DFT results

LDA (VWN) gives ZrSi2 (I4/mmm, tetragonal) (remark: doubtful: it includes the strain energy of another functional's geometry) an energy relative to the Cmcm phase of 281.3 meV/atom.
DFT (LDA) predicts that VB (I4_1/amd, tetragonal) (remark: doubtful: it includes the strain energy of another functional's geometry) has an energy relative to the Cmcm phase of 9.63 meV/atom.
DFT-HSE06 gives ZrSi (F-43m, cubic) (remark: doubtful: it includes the strain energy of another functional's geometry) an energy relative to the Cmcm phase of 1431 meV/atom.
r2SCAN+rVV10 gives MgMoO4 (I41/amd) an energy relative to the Cmcm phase of 74.25 meV/atom.
r2SCAN+rVV10 gives NbSi (Fm-3m, cubic) (remark: doubtful: it includes the strain energy of another functional's geometry) an energy relative to the Cmcm phase of 372.3 meV/atom.
DFT-HSE06 gives HfSi (P63/mmc) (remark: doubtful: it includes the strain energy of another functional's geometry) an energy relative to the Cmcm phase of 685.2 meV/atom.
DFT-r2SCAN predicts that MgSeO4 (I-4, tetragonal) has an energy relative to the Cmcm phase of 74.34 meV/atom.